Computed values

r2SCAN meta-GGA run on Sr2Ag3Au in Cm, (20-1) surface, ending in Ag over SrAg and, on the other side, ending in Au over SrAg finished: surface energy averaged over both terminations = 0.65 J m-2, average isotropic surface stress (positive = tensile) = 0.2 N/m
r2SCAN+U run on Mg5NiO6 in C2/m, (111) face, Mg2O2-terminated, with MgNiO2 beneath, from the bulk band edges finished: IP = 5.2 eV
r2SCAN meta-GGA run on Ca3SeS2 in P-3m1, (10-10) face, terminated by Ca (out of CaS), with S (out of CaS) and CaSe beneath finished: displacement of surface calcium atoms away from the middle of the slab = -0.47 Å
r2SCAN with HSE06 band edges run on CaAlO(BO3) in Ccc2, beryllium atom occupying a boron lattice site finished: emission linewidth at 300 K for electron capture by the 0 charge state = 0.82 eV
r2SCAN with HSE06 band edges run on Tb3CuSiSe7 in P63, silicon on the copper site (remark: further charges may be stable) finished: E_ZPL (electron capture, initial charge +2) = 1.36 eV, lattice relaxation energy for electron capture by the +2 charge state = 0.27 eV, average phonon energy for electron capture in charge state +2 = 26 meV, lower bound on the Huang–Rhys factor S for electron capture in charge state +2 = 10.5, classical activation energy for non-radiative electron capture by a centre of charge +2 = 1.09 eV, luminescence band maximum for radiative capture of an electron by the defect with charge +2 = 1.09 eV
r2SCAN meta-GGA run on Sn2TaNbS4 in P-6m2, (0001) surface, ending in S over Ta and, on the other side, ending in Sn over S finished: surface energy averaged over both terminations = 0.37 J m-2, average isotropic surface stress (positive = tensile) = -0.6 N/m
r2SCAN+rVV10 with HSE06 band edges run on Rb2Pt3S4 in Fmmm, oxygen atom occupying a sulfur lattice site, in the growth regime where the defect forms most readily finished: defect formation energy at the valence band maximum (q = +1) = 1.56 eV, defect formation energy at the valence band maximum (q = 0) = 1.65 eV, defect formation energy at the valence band maximum (q = -1) = 3.92 eV, defect formation energy at the valence band maximum (q = -2) = 6.34 eV
HSE06 hybrid DFT run on Cu2ZnSiTe3S in Cm, (11-1) face, terminated by a half-occupied layer of Zn, with Te beneath, from the bulk band edges finished: IP = 4.7 eV
r2SCAN meta-GGA run on WMo3 in P4/mmm, (110) face, WMo3-terminated, with WMo3 beneath finished: displacement of surface tungsten atoms away from the middle of the slab = -0.12 Å, displacement of surface molybdenum atoms away from the middle of the slab = -0.08 Å
HSE06 hybrid DFT run on alpha-Al2O3 in R-3c, pair made of a magnesium atom occupying an aluminum lattice site and a silicon atom occupying an aluminum lattice site finished: trap level E_t − E_v (+/0) = 0.35 eV, trap depth E_c − E_t (+/0) = 7.76 eV, trap level E_t − E_v (0/2-) = 7.36 eV, trap depth E_c − E_t (0/2-) = 0.75 eV
r2SCAN meta-GGA run on SrGa2O4 in Ama2, (100) face, SrO-terminated, with GaO beneath, from the bulk band edges finished: IP = 6.2 eV
r2SCAN meta-GGA run on chalcopyrite AgInS2 in I-42d, (102) face, AgInS2-terminated, with AgInS2 beneath finished: filled surface-state position with respect to the VB maximum = 0.18 eV, average surface stress (f_xx + f_yy)/2 (positive in tension) = 0.2 N/m